Computed values

crystal	functional	remark	result
amorphous Sb32Ge20Te48	r²SCAN+rVV10	a learned potential made the glass	material density 5.772 g/cm³; Young's modulus (Y) 24.499 GPa; average CN 2.852; average distance between bonded atoms 2.819 Å; energy of formation ΔE_f 0.050 eV atom⁻¹
hafnium zirconium oxynitride glass (Hf0.81Zr0.19O0.839N0.774)	r²SCAN+rVV10	a learned potential made the glass	material density 9.199 g/cm³; Young's modulus (Y) 158.890 GPa; mean number of nearest neighbours around a cation 5.961; average distance between bonded atoms 2.140 Å; energy of formation ΔE_f -2.724 eV atom⁻¹
lanthanum silicon aluminum oxynitride glass (La0.59Si0.36Al0.05O1.201N0.319)	r²SCAN+rVV10	a learned potential made the glass	material density 5.15 g/cm³
La0.59Hf0.29Al0.12Ox glass	r²SCAN+rVV10	a learned potential made the glass	material density 6.83 g/cm³
amorphous Hf89Ta11 oxide	r²SCAN+rVV10	a learned potential made the glass	material density 9.351 g/cm³; Young's modulus (Y) 142.653 GPa; mean number of nearest neighbours around a cation 6.406; average distance between bonded atoms 2.097 Å; energy of formation ΔE_f -3.637 eV atom⁻¹
tin zinc indium oxide glass (Zn/(Sn+Zn+In) = 0.26, In/(Sn+Zn+In) = 0.25)	r²SCAN+rVV10	a learned potential made the glass	material density 6.44 g/cm³
amorphous Ge26Se38Te36	r²SCAN+rVV10	a learned potential made the glass	material density 4.773 g/cm³; Young's modulus (Y) 17.607 GPa; average CN 2.557; average distance between bonded atoms 2.519 Å; energy of formation ΔE_f -0.074 eV atom⁻¹
amorphous Co70P17C7B6	r2SCAN	a learned potential made the glass	material density 7.77 g/cm³
amorphous As5Se70Te25	r²SCAN+rVV10	a learned potential made the glass	material density 4.67 g/cm³
hafnium silicon oxynitride glass (Hf0.68Si0.32O1.405N0.396)	r²SCAN+rVV10	a learned potential made the glass	material density 7.51 g/cm³
Sn0.79Al0.21Ox glass	r²SCAN+rVV10	a learned potential made the glass	material density 5.966 g/cm³; Young's modulus (Y) 126.756 GPa; mean number of nearest neighbours around a cation 5.589; average distance between bonded atoms 2.022 Å; energy of formation ΔE_f -1.994 eV atom⁻¹
Te0.62Ge0.24Sn0.14 glass	r²SCAN+rVV10	a learned potential made the glass	material density 5.676 g/cm³; Young's modulus (Y) 24.204 GPa; average CN 2.837; average distance between bonded atoms 2.796 Å; energy of formation ΔE_f -0.014 eV atom⁻¹
Al0.33Si0.31Hf0.24Mg0.12Ox glass	r²SCAN+rVV10	a learned potential made the glass	material density 4.617 g/cm³; Young's modulus (Y) 110.434 GPa; mean number of nearest neighbours around a cation 4.772; average distance between bonded atoms 1.875 Å; energy of formation ΔE_f -3.230 eV atom⁻¹
Ta0.78Bi0.22Ox glass	r²SCAN+rVV10	a learned potential made the glass	material density 7.891 g/cm³; Young's modulus (Y) 82.440 GPa; mean number of nearest neighbours around a cation 5.667; average distance between bonded atoms 2.038 Å; energy of formation ΔE_f -2.753 eV atom⁻¹
S0.37Sb0.29Ge0.28Si0.06 glass	r²SCAN+rVV10	a learned potential made the glass	material density 4.26 g/cm³
amorphous Ge30Te70	r²SCAN+rVV10	a learned potential made the glass	material density 5.412 g/cm³; Young's modulus (Y) 21.908 GPa; average CN 2.690; average distance between bonded atoms 2.694 Å; energy of formation ΔE_f 0.063 eV atom⁻¹
S0.51As0.28Se0.21 glass	r²SCAN+rVV10	a learned potential made the glass	material density 3.246 g/cm³; Young's modulus (Y) 13.563 GPa; average CN 2.280; average distance between bonded atoms 2.277 Å; energy of formation ΔE_f -0.007 eV atom⁻¹
amorphous Co77Ta15Cr8	r2SCAN	a learned potential made the glass	material density 10.520 g/cm³; average CN 12.64; average distance between bonded atoms 2.591 Å; energy of formation ΔE_f 0.110 eV atom⁻¹
Te0.53Sb0.31As0.16 glass	r²SCAN+rVV10	a learned potential made the glass	material density 5.795 g/cm³; Young's modulus (Y) 22.372 GPa; average CN 2.697; average distance between bonded atoms 2.823 Å; energy of formation ΔE_f 0.039 eV atom⁻¹
Hf0.76Al0.24Ox glass	r²SCAN+rVV10	a learned potential made the glass	material density 8.27 g/cm³
amorphous As32Si25Te43	r²SCAN+rVV10	a learned potential made the glass	material density 4.544 g/cm³; Young's modulus (Y) 22.532 GPa; average CN 2.823; average distance between bonded atoms 2.518 Å; energy of formation ΔE_f 0.050 eV atom⁻¹
Al0.79Sr0.21Ox glass	r²SCAN+rVV10	a learned potential made the glass	material density 3.374 g/cm³; Young's modulus (Y) 107.794 GPa; mean number of nearest neighbours around a cation 4.828; average distance between bonded atoms 2.035 Å; energy of formation ΔE_f -3.247 eV atom⁻¹
boron aluminum silicon oxynitride glass (B0.46Al0.28Si0.26O0.652N0.652)	r²SCAN+rVV10	a learned potential made the glass	material density 2.523 g/cm³; Young's modulus (Y) 121.379 GPa; mean number of nearest neighbours around a cation 3.580; average distance between bonded atoms 1.643 Å; energy of formation ΔE_f -1.864 eV atom⁻¹
W0.55Mo0.4N0.05 glass	r2SCAN	a learned potential made the glass; some cells are partly ordered	material density 14.7 g/cm³
In0.76Sn0.17Hf0.07Ox glass	r²SCAN+rVV10	a learned potential made the glass	material density 6.965 g/cm³; Young's modulus (Y) 107.386 GPa; mean number of nearest neighbours around a cation 5.717; average distance between bonded atoms 2.139 Å; energy of formation ΔE_f -1.928 eV atom⁻¹
amorphous Si79P15Al6 oxide	r²SCAN+rVV10	a learned potential made the glass	material density 2.312 g/cm³; Young's modulus (Y) 68.825 GPa; mean number of nearest neighbours around a cation 4.036; average distance between bonded atoms 1.619 Å; energy of formation ΔE_f -2.861 eV atom⁻¹
amorphous Zr76La16Hf8 oxide	r²SCAN+rVV10	a learned potential made the glass	material density 5.930 g/cm³; Young's modulus (Y) 125.526 GPa; mean number of nearest neighbours around a cation 6.567; average distance between bonded atoms 2.195 Å; energy of formation ΔE_f -3.694 eV atom⁻¹
non-crystalline Ta0.49Ti0.34B0.17	r2SCAN	a learned potential made the glass	material density 11.1 g/cm³
Se0.5Sb0.35Ge0.15 glass	r²SCAN+rVV10	a learned potential made the glass	material density 5.19 g/cm³
Zn0.69Sn0.24Al0.07Ox glass	r²SCAN+rVV10	a learned potential made the glass	material density 5.84 g/cm³
Hf0.35Lu0.34Zr0.31Ox glass	r²SCAN+rVV10	a learned potential made the glass	material density 8.16 g/cm³
non-crystalline W0.76Mo0.24	r2SCAN	a learned potential made the glass; some cells are partly ordered	material density 16.5 g/cm³